DFT results

With PET-OMat-S (machine-learned potential), we obtain for W_Nb in TiNbCo4 (space group F-43m) (substitution level 1/4) an energy of substitution of 0.65 eV.
With rVV10, we obtain for Cl substituting for Te (site 3 of 4) in W3MoSe4Te4 (space group Pm) (1 in 8) an energy of substitution of -0.91 eV.